DFT results

formula, symmetry, system, functional, remark, result
(0001)-oriented α-quartz (SiO2) with surface fluorine at an areal density of 9.7 atoms/nm², -, "etch step (*O)SiF3 + H(g) → *O• + SiHF3(g) (H• breaking the last Si-O back bond, from the Si side; once the site has reacted with 1 HF), A_cell = 1.44 nm²", r2SCAN+rVV10, -, zero-point contribution to the activation barrier measured from the adsorbed reactant 0.10 eV; ZPE(TS) − ZPE(separated reactants) 0.13 eV; ZPE(adsorbed reactant state) − ZPE(separated reactants) 0.03 eV; vibrational zero-point energy of the separated products relative to that of the separated reactants 0.14 eV
Cr adatom on Cu(110), -, -, transition-state theory on r2SCAN+rVV10, this method missed its lab check on barriers, hopping rate per path in the second easiest direction at 25 °C 1.3e-06 s⁻¹; hopping rate per path in the second easiest direction at 100 °C 0.0068 s⁻¹; hopping rate per path in the second easiest direction at 250 °C 120 s⁻¹; hopping rate per path in the second easiest direction at 400 °C 26000 s⁻¹
excess Mg atom in borophosphosilicate glass with B/Si = 3/14 and P/Si = 2/14, -, "in the +2 charge state, mean over the most stable site of each cell", r²SCAN, this method missed its lab check; the glass is a bond-switching model, nearest-neighbor distance of Mg 1.91 Å
"H3PO4-driven scission of the Ge–O bond of Ge(GeH3)(OH)2–OGeH3, a cluster model of native germanium oxide, in aqueous solution", -, "3 extra explicit H2O, [etchant] = 1 M, associative pathway", r2SCAN-D4/SMD//B3LYP-D4, this method missed its lab check, "overall free-energy barrier ΔG‡ (25 °C, largest climb from the reactants or any earlier minimum) 41.1 kJ/mol; log10(k_Eyring/s⁻¹) per bond at 25 °C with 1 mol/L etchant 5.6"
reaction SiH3CH3* → CH3* + SiH3* on Ni/Si-terminated NiSi(111) precovered with 1.9 (EtCp) per nm², -, slab cell with a surface area of 1.54 nm², harmonic transition-state theory on rev-vdW-DF2, "this method missed its lab check on clean surfaces' barriers; only an estimate, as no saddle converged", log10 of the forward rate coefficient in s⁻¹ at 200 °C 1.9; log10 of the forward rate coefficient in s⁻¹ at 300 °C 3.6; log10 of the forward rate coefficient in s⁻¹ at 400 °C 4.8; log10 of the reverse reaction rate per site in s⁻¹ at unit coverages and 300 °C -6.4; log10 of the unblocked reaction probability per gas-surface encounter at 300 °C (no blocking by the layer) -9.4
NiSi2, Fm-3m, "randomly placed Co atoms on Ni sites, 12.1 per 100 lattice sites, or 36% of the Ni sites", PBEsol, -, shortest Co–Co distance 3.76 Å; closest Co···Ni contact 3.75 Å; closest Co···Si contact 2.27 Å; shortest Ni–Ni distance 3.74 Å; closest Ni···Si contact 2.28 Å; shortest Si–Si distance 2.61 Å
clean C54-TiSi2(001) slab, -, "Br atom (bonded to Ti of the surface; one of 2 alike) of reacted SiBr4 (split into Br2Si (on Si and Ti) and 2 × Br (on Ti)), surface coverage 0.64 nm⁻²", r2SCAN ΔSCF on r2SCAN+rVV10 geometries, "its lab check passed, but had no case like this; the thin slab distorts; the surface is metastable, as it has a lower form; other products may be lower", "Br 3d5/2 core-level binding energy (CLBE, Fermi-level reference, aligned to one measured peak) 68.33 eV"
Bi solute at the Σ19 (116)/[1-10] symmetrical tilt grain boundary of bcc Mo, -, one segregated atom for every 0.61 nm² of boundary, PBEsol, the same calculation in r2SCAN missed its lab check, "ΔE_seg for the most stable segregation site, bulk Mo substitutional reference (negative = attractive) -2.06 eV"
reaction Si2Cl6* → SiCl2SiCl3* + Cl* on Ni-terminated δ-Ni2Si(100) (axes b < a < c) precovered with 3.8 Cl per nm², -, slab cell with a surface area of 1.05 nm², optB88-vdW//rev-vdW-DF2, "the same calculation in rev-vdW-DF2 missed its lab check on clean surfaces' barriers; the layer rearranges into a higher form than its reference, and a lower one may exist; DFT didn't follow the whole path; the clean surface's value is doubtful", "E_TS(covered) − E_TS(clean), both relative to the gas phase 0.07 eV"
a shorted capacitor of wurtzite ZnO (0001) between N-ended VN(111) electrodes, -, "8 cation planes thick, rock-salt VN strained to fit the film, abrupt single-domain model", PBEsol on r2SCAN+rVV10 geometries, "not checked against measurements; an electrode reconstructed; a band edge is near the Fermi level in r2SCAN+rVV10, so carriers may spill into the film", internal electric field along the film normal (positive along the polarization) -3.8 MV/cm
the reaction HCHO* → HCO* + H* on Ir(111) precovered with 3.1 acac per nm², -, "1.61 nm² cell, acac: acetylacetonate", r2SCAN+rVV10//rev-vdW-DF2, "not checked against measurements; the layer rearranges into a higher form than its reference, and a lower one may exist; the layer rearranges into a lower form than its reference; the layer has a lower arrangement that the search missed; the search may have missed a lower arrangement of the layer", reaction energy with each species adsorbed separately -0.49 eV
amorphous In-Zn oxide (In:Zn = 1:2), -, interstitial H (charge -1; with two electrons trapped on metals), r²SCAN, not checked against measurements; a learned potential made the glass; with the core hole its sign may differ; most sites may ionize in a larger cell; most sites include a lasting rearrangement of the glass; most sites are probably less stable than at charge +1, "1σ of ΔE_B(O 1s, initial state) over 29 sites, each averaged over O within 4 Å of the defect except hydroxyl O, referenced to those atoms without the defect 0.09 eV"
rutile GeO2, -, "Ru substitutional on Ge, overall spin moment 3 μB when the defect charge is +1, 2 μB when it is 0", DD-r2SCAN, -, mass-weighted lattice relaxation ΔQ between the +1 and 0 charge states 1.00 amu^½ Å; ΔR_max between charge states +1 and 0 0.05 Å
Os, P63/mmc, "freestanding 0.65 nm (0001) film, 3 layers of atoms, upper face decorated with ordered oxygen adatoms (7.7 nm⁻²), J ∥ [11-20], T = 300 K", PBEsol + non-self-consistent spin-orbit coupling on rescaled r2SCAN geometries, not checked against measurements, ballistic conductance divided by width (G_b/W) 7.41 G₀/nm; ballistic conductance per unit area 0.889 ×10¹⁵ S/m²; ballistic G/A as a fraction of the bulk value 0.788; conductivity normalised by its bulk value at the same constant τ 0.450; ballistic conductance normalized to the clean-film value in the same crystallographic direction 0.611
cubic BN, -, "interstitial Ge diffusion, path: the lowest for long-range travel, charge 0", PBEsol, not checked against measurements, "migration energy 5.36 eV; pressure derivative of the migration barrier, dE_m/dP -0.5 Å3; strain derivative of the migration barrier for biaxial strain in the (001) plane (tensile positive), minimum over orientations -72 meV/%; strain derivative of the migration barrier for biaxial strain in the (001) plane (tensile positive), maximum over orientations 73 meV/%; (∂E_m/∂ε)_min over orientations, uniaxial stress along [110], tension positive -125 meV/%; (∂E_m/∂ε)_max over orientations, uniaxial stress along [110], tension positive 115 meV/%"
adsorbed SiCl4 on Si-terminated Mo3Si(110) carrying 5.9 pre-adsorbed I per nm², -, slab cell with a surface area of 1.35 nm², RPBE//rev-vdW-DF2, the same calculation in rev-vdW-DF2 missed its lab check on clean surfaces, "surface binding energy of the adsorbate, E_b (negative if bound) 0.17 eV; shift in adsorption energy vs. the clean surface (positive if weaker) -0.13 eV"
gas-phase protolysis SiI(CH3)2(N(CH3)2) + HI → SiI2(CH3)(N(CH3)2) + CH4, -, -, r2SCAN-D4//ωB97X-D3(BJ), -, enthalpy change of the reaction at 298 K -77.6 kJ/mol
CHCHCHCCHCH* → CHCHCCHCHC* + H* on Rh(100), -, -, rev-vdW-DF2, this method missed its lab check, activation energy (E_a) relative to the adsorbed reactant state 0.59 eV
Ge(100)(2×1)-H (one H atop each dimer atom) with 3.1 Cl per nm² substituted for H, -, "reaction H(surface) + HCl(g) → Cl(surface) + H2(g), 1.28 nm² slab cell", HSE06//r2SCAN+rVV10, r2SCAN+rVV10 missed its lab check on metals, ΔE_r averaged over coverage from 0 to this value -0.49 eV; mean differential reaction energy over the coverage step from 1.6 per nm² to this coverage -0.46 eV
regular O atom (as a self-trapping site) near the interface of amorphous HfO2 on amorphous SiO2, -, "a-HfO2 side, 1.1 Å from interface 1, site with 2 Hf nearest neighbors", HISS, one site in one model; the same calculation in HSE06 missed its lab check, "Hubbard U of the defect level, U_eff, with q = +1 as the middle charge state -0.36 eV"
amorphous ternary oxide containing indium and zinc in a mole ratio of 1 to 5, -, "Zn atom (bonded to 4 O; 3.68 Å from the defect) at an O vacancy holding one H (charge -1; as H on metal; the missing O was bonded to 1 In and 3 Zn; nearest metals Zn at 1.9 Å, Zn at 2.0 Å, Zn at 2.1 Å, In at 2.6 Å and Zn at 3.1 Å)", r²SCAN, "such values missed their lab check; a learned potential made the glass; metals trap two of the electrons, and in HSE06 such forms are almost never as stable as charge +1", ⁶⁷Zn quadrupole coupling constant (C_Q) -10.4 MHz; quadrupole asymmetry parameter η 0.82
cubic InP, F-43m, "antisite P on the In sublattice paired with antisite P on the In sublattice, charge +2, Cs symmetry, local vibrational mode: the 11th highest of 12 found about its light atoms, in a phonon gap", r²SCAN, "the defect has a further local mode, which wasn't calculated; further local modes may be missing; may depend on the cell's size and k-points", "mode kinetic-energy fraction on the defect's P with the smaller nearest P-P separation 0.24; fraction of the mode's kinetic energy on one P atom 2.28 Å from the defect P (larger fraction of 2 such atoms) 0.18; E_kin(atom)/E_kin(mode) for P at 2.28 Å from the defect P (smaller ratio of 2 such atoms) 0.10; proportion of the vibrational mode's kinetic energy localised on one phosphorus atom 2.23 Å from the defect's phosphorus 0.06; proportion of the vibrational mode's kinetic energy localised on one phosphorus atom 2.25 Å from the defect's phosphorus 0.03; θ from ⟨110⟩ of the vibrational motion, defect P with the shorter distance to its nearest P 15 degrees"
hydroxylated (-111) surface of monoclinic HfO2 with 2.3 terminal OH/nm² and 2.3 bridging OH/nm², -, "band of the antisymmetric Hf-O stretch of O bonded to three Hf and Mo (one mode per cell) at the reacting site after the step O-MoO2Cl* + H2O → O-MoO2(OH)* + HCl (earlier: MoO2Cl2 binds at O-H and loses Cl as HCl), 1.3 nm² per periodic cell", rev-vdW-DF2, "not checked against measurements; the product may have lower forms; less sure, as it couples to atoms that were held", I_IR per cell (E ⊥ surface) 3.8 km/mol
cubic Y2O3, -, "N substitutional on O paired with a Ca substitutional on Y, charge +2, spin 1, on the Y site with 6 O at a mean 2.28 Å, about C1 symmetry, nucleus: Y with 6 O at 2.13 to 2.62 Å, 3.37 Å from the atom with the most spin", HSE06, -, site spin magnetisation (Voronoi-cell integration) 0.006 electrons; l = 0 projected spin population in the atom's PAW sphere 0.001 electrons; p contribution to the site's PAW-sphere spin magnetisation 0.005 electrons; d-projected spin magnetization within the atom's PAW sphere 0.003 electrons; atomic f spin population ρ_f (PAW sphere) 0.001 electrons
single GaSe-type AlSe layer on a single PtSe2 layer in antiparallel orientation and AbC BaaB registry, -, "stacking listed bottom to top, anions in uppercase, layers strained to a common in-plane lattice constant", r2SCAN+rVV10, not checked against measurements, calculated energy gap 1.41 eV
"loss of CH3 from surface-bound AlMe2Cp, with both fragments left adsorbed, on Al/Co-terminated CoAl(110)", -, -, optB88-vdW//rev-vdW-DF2, "the same calculation in rev-vdW-DF2 missed its lab check; an adsorbate's ring lies on the surface, and has nearly left its metal; no saddle, as the path falls straight to the products; the top lies below the separated reactants or products", "activation energy along the proposed path, from the adsorbed reactant -0.21 eV"
α-Al2O3, -, "Tc substitutional on Al, charge +3, spin 1/2, about C1 symmetry, nucleus: Al with 6 O at 1.79 to 2.11 Å, 2.91 Å from the atom with the most spin", r2SCAN on HSE06 geometries, -, e²qQ/h of ²⁷Al -3.89 MHz; site spin magnetisation (Voronoi-cell integration) 0.006 electrons
transition state for gas-phase oxidative addition of CH4 to Mo(CH2CHCHCH2)2 to give MoH(CH2CHCHCH2)2(CH3), -, triplet pathway, ωB97X-D3(BJ), -, interatomic distance R(C-H) of the cleaving bond 1.65 Å; C-H Mayer bond order (breaking bond) 0.23; length of the forming Mo–C bond 2.25 Å; Mayer bond index for the forming Mo-C bond 0.78; length of the forming Mo–H bond 1.69 Å; Mayer bond index for the forming Mo-H bond 0.59
amorphous WO3, -, "reaction W-O + H2S → W-SH + H-O of one molecule with one W-O bond, at one 2.02 Å bond picked as typical, with the attacked W bonded to 5 O, and the leaving O to 2 W at an angle of 170° to the bond", PBE0-D3(BJ) on r2SCAN+rVV10 geometries, "the same calculation in r2SCAN+rVV10 missed its lab check on reaction energies; a learned potential made the glass; other bonds change too; its cells are open ones, with large voids; the search is unsure in glasses with a metal; the attacked bond doesn't fully break", overall reaction energy from the free gas molecule and guest-free glass to the product (negative if downhill) -0.33 eV
"amorphous mixed oxide of indium, gallium and zinc in the atomic proportions 1:3:2", -, "O atom (bonded to 1 In, 1 Ga and 2 Zn; 2.97 Å from the defect) at interstitial H (charge +1; as a hydroxyl; nearest metals Zn at 2.3 Å, In at 2.6 Å, Ga at 2.8 Å, Zn at 2.9 Å and Ga at 2.9 Å)", r²SCAN, "not checked against measurements; a learned potential made the glass; includes a lasting rearrangement of the glass; without the cell's charged background, about 0.2 eV higher per unit of positive charge; with the core hole its sign may differ", initial-state O 1s core-level binding energy shift relative to the O average in the defect-free film -0.14 eV; initial-state chemical shift of the O 1s XPS binding energy from the same atom's defect-free value -0.41 eV
Me2Si(NMe2)2 on the clean Al(111) surface, -, "molecular adsorbate, areal density 0.91 nm⁻²", r2SCAN+rVV10, -, "distortion energy of the surface on adsorption 0.42 eV; deformation energy of the adsorbate 0.40 eV; interaction energy between the distorted adsorbate and distorted surface -1.46 eV; ΔE_c,nl on adsorption (nonlocal dispersion term) -0.48 eV"
amorphous La2O3, -, "reaction La-O + HCl → La-Cl + H-O of one molecule with one La-O bond, at one 2.78 Å bond picked for a low transition state and for a low product, with the attacked La bonded to 7 O, and the leaving O to 4 La at angles of 83°, 103° and 163° to the bond, in the product", r2SCAN+rVV10, a learned potential made the glass; other bonds change too; the molecule falls apart with no barrier, distance between the attacked La and the leaving O 3.44 Å; separation between the La under attack and the incoming molecule's Cl 3.21 Å; d(Cl_molecule–H_transferred) 2.14 Å; O(leaving)–H(transferred) distance 0.97 Å